First-principles data

* TiFe2Ga (Fm-3m): MACE-MPA-0 (machine-learned potential) frequency of the lowest Γ-point optical mode (negative values denote imaginary frequencies) 222.5 1/cm
* tetragonal RbLiWO4 (I-4), under uniaxial strain of -3.6% in the [001] direction, other dimensions fixed: r²SCAN frequency of the lowest Γ-point optical mode (negative values denote imaginary frequencies) 82.04 1/cm
* tetragonal Ni2HfGe2 (I4/mmm): HSE frequency of the lowest Γ-point optical mode (negative values denote imaginary frequencies) 101.5 1/cm
* BaSrCrTaO6 (F-43m): r²SCAN (remark: not the ground state) frequency of the lowest Γ-point optical mode (negative values denote imaginary frequencies) 88.88 1/cm
* MgSnO3 (Cmcm): GGA-PBEsol frequency of the lowest Γ-point optical mode (negative values denote imaginary frequencies) -65.97 1/cm
* orthorhombic In3Ga2AlN6 (Pmm2): PET-OMat-S (machine-learned potential) frequency of the lowest Γ-point optical mode (negative values denote imaginary frequencies) 76.74 1/cm, mean phonon thermal conductivity κph at a temperature of 300 K 58.35 W/(m·K), mean κ_lat of the monoisotopic crystal at room temperature 60.46 W/(m·K)
* hexagonal CaNbB4 (P6/mmm): HSE frequency of the lowest Γ-point optical mode (negative values denote imaginary frequencies) 210.4 1/cm
* orthorhombic Ba2CuO3 (Immm), -0.5% strain applied along the [001] axis: PET-MAD-S 1.6 (machine-learned potential) frequency of the lowest Γ-point optical mode (negative values denote imaginary frequencies) 92.17 1/cm
* Ga4Al2As5Sb (P3m1): PET-MAD-S 1.6 (machine-learned potential) frequency of the lowest Γ-point optical mode (negative values denote imaginary frequencies) 36.23 1/cm, mean phonon thermal conductivity κph at a temperature of 300 K 24.13 W/(m·K), κ_lat ⊥ c at room temperature 27.89 W/(m·K), lattice contribution to the c-axis thermal conductivity at room temperature 16.60 W/(m·K), mean κ_lat of the monoisotopic crystal at room temperature 24.58 W/(m·K)
* trigonal Hf3Pt2SSe9 (P3m1), -1% strain applied along the [1-100] axis: rVV10 frequency of the lowest Γ-point optical mode (negative values denote imaginary frequencies) 12.67 1/cm
* orthorhombic MgCd2Se3 (Cmc2_1), +2% isotropic strain within the (001) plane: HSE frequency of the lowest Γ-point optical mode (negative values denote imaginary frequencies) 42.14 1/cm
* rhombohedral RuAg4 (R-3m): GGA-PBEsol frequency of the lowest Γ-point optical mode (negative values denote imaginary frequencies) 44.98 1/cm
* rhombohedral Cd6HgS6Se (R3m): GGA-PBEsol frequency of the lowest Γ-point optical mode (negative values denote imaginary frequencies) 18.90 1/cm
* orthorhombic CuCd (Pnma): GGA-PBEsol frequency of the lowest Γ-point optical mode (negative values denote imaginary frequencies) 51.75 1/cm
* rhombohedral Pt3SiGe4 (R3m): PET-OMAD-S (machine-learned potential) frequency of the lowest Γ-point optical mode (negative values denote imaginary frequencies) 23.13 1/cm
* Ba2IrCu (Amm2): MACE-MPA-0 (machine-learned potential) frequency of the lowest Γ-point optical mode (negative values denote imaginary frequencies) 52.40 1/cm
* tetragonal Ca2La4Sn2CN (I4/mmm): SevenNet-l3i5 (machine-learned potential) frequency of the lowest Γ-point optical mode (negative values denote imaginary frequencies) -41.59 1/cm
* cubic GaAl3N4 (P-43m), +1.5% isotropic strain within the (001) plane: GGA-PBEsol frequency of the lowest Γ-point optical mode (negative values denote imaginary frequencies) 239.4 1/cm, mean phonon thermal conductivity κph at a temperature of 300 K 108.6 W/(m·K), κ_lat ⊥ c at room temperature 109.1 W/(m·K), lattice contribution to the c-axis thermal conductivity at room temperature 107.6 W/(m·K), mean κ_lat of the monoisotopic crystal at room temperature 113.4 W/(m·K)
* rhombohedral BeCd3TeS3 (R3m): HSE frequency of the lowest Γ-point optical mode (negative values denote imaginary frequencies) 48.05 1/cm
* monoclinic Hg3Zn3Se4Te2 (Cm): GGA-PBEsol frequency of the lowest Γ-point optical mode (negative values denote imaginary frequencies) 19.79 1/cm
* trigonal SrOs2O6 (P-31m): r²SCAN frequency of the lowest Γ-point optical mode (negative values denote imaginary frequencies) 102.0 1/cm
* tetragonal Zr4C5 (I4/m), using the Ti4C5 cell parameters: MACE-MPA-0 (machine-learned potential) frequency of the lowest Γ-point optical mode (negative values denote imaginary frequencies) -156.6 1/cm
* orthorhombic Ca2MgPd2 (Immm), +2.4% isotropic strain within the (001) plane: GGA-PBEsol frequency of the lowest Γ-point optical mode (negative values denote imaginary frequencies) 97.13 1/cm
* orthorhombic CaO2 (calcium peroxide) (Pna2_1), -1% isotropic strain within the (001) plane: r²SCAN+D3(BJ)-ATM frequency of the lowest Γ-point optical mode (negative values denote imaginary frequencies) 138.3 1/cm, ε∞ (isotropic average) 3.235, long-wavelength refractive index n∞ averaged over polarisation directions 1.798 [observed: unstrained CaO2 (tetragonal, I4/mmm): refractive index = 1.895 (at 589 nm)]